| compound | space group | case | method | remark | result |
|---|---|---|---|---|---|
| Ra2YOsO6 | I4/mmm, tetragonal | neutral Y-on-Os antisite defect (YOs), 40-atom cell | r²SCAN+rVV10 | not the ground state | total spin moment per cell 7 Bohr magnetons; largest on-site spin moment 1.212 Bohr magnetons |
| InVO4-V | - | substitutional Hg on the In site (Hg_In), 1 in 4 | r²SCANh | doubtful: a hybrid seldom loses a moment, so this one has probably kept a false state from its start | calculated width of the largest electronic gap close to EF 2.130 eV; calculated gap between the highest occupied and lowest unoccupied levels 0.000 eV; total spin moment per cell 0.000 Bohr magnetons; largest on-site spin moment 0.000 Bohr magnetons |
| Ti2WMoSe8 | Imm2 | Cd substituting for Ti, 1 in 4 | DFT-LDA | doubtful: it includes the strain energy of another functional's geometry | substitutional energy 3.18 eV |
| Zr2MoRh | Fm-3m | neutral Zr-on-Rh antisite, 32-atom cell | r2SCAN meta-GGA | - | mean outward NN displacement Δr around the defect 0.093 Å; largest atomic shift in the host crystal 0.093 Å |